DFT results

| Crystal | Symmetry | Functional | Crystal density [g/cm³] | Decomposition energy (negative if stable) [meV atom⁻¹] | Crystal binding energy relative to isolated atoms [eV per atom] | Total DOS at the Fermi energy [per eV per atom] |
|---|---|---|---|---|---|---|
| trigonal Al1 Ba1 Sn3 | P-3, #147 | r2SCAN | 5.25 | 86 | 3.41 | 0.18 |